Simulation summary

ZB ZnS containing 16.7% calcium (cation basis) (stress-free, one quasi-random Zn40Ca8S48 cell) was studied in r2SCAN+rVV10, where its mean Bader charge of Zn equals 0.96 e, its mean Bader charge of Ca equals 1.51 e and its mean Bader charge of S equals -1.05 e.
Within r2SCAN+rVV10, wurtzite Zn0.67Mg0.33O with Ti on 4.17% of the cation sites and compensating vacancies on 4.17% of the cation sites (stress-free, one quasi-random Zn28Mg16Ti2O48 cell) is found to have a mean Bader charge of Zn of 1.28 e, a mean Bader charge of Mg of 1.74 e, a mean Bader charge of Ti of 2.27 e and a mean Bader charge of O of -1.42 e.
Within r2SCAN+rVV10, Na-doped zincblende ZnO (4.17% cation substitution) with charge-compensating vacancies on 2.08% of the O sites (stress-free, one quasi-random Zn46Na2O47 cell) is found to have a mean Bader charge of Zn of 1.27 e, a mean Bader charge of Na of 0.86 e and a mean Bader charge of O of -1.28 e.
Within r2SCAN+rVV10, polar orthorhombic (Pca21) Hf0.5Zr0.5O2 with Zn on 3.12% of the cation sites and compensating vacancies on 1.56% of the O sites (clamped to the polar phase's (001) plane at 0% biaxial strain, in its own lowest orientation, one quasi-random Zr16Hf15ZnO63 cell) is found to have a mean Bader charge of Zn of 1.37 e, a mean Bader charge of Hf of 2.73 e, a mean Bader charge of Zr of 2.69 e and a mean Bader charge of O of -1.35 e.
wurtzite ZnO doped with 25% Co on the cation sites (stress-free, one quasi-random Zn36Co12O48 cell) was studied in r2SCAN+rVV10 (remark: an electronic state is unsure), where its mean Bader charge of Zn equals 1.29 e, its mean Bader charge of Co equals 1.28 e and its mean Bader charge of O equals -1.29 e.
Within r2SCAN+rVV10, orthorhombic antipolar ZrO2 (space group No. 61, Pbca) containing zinc on 3.12% of its cation sites and charge-balancing oxygen vacancies on 1.56% of its O sites (clamped to the polar phase's (111) plane at -2% biaxial strain, in its own lowest orientation, one quasi-random Zr31ZnO63 cell) is found to have a mean Bader charge of Zn of 1.37 e, a mean Bader charge of Zr of 2.68 e and a mean Bader charge of O of -1.34 e.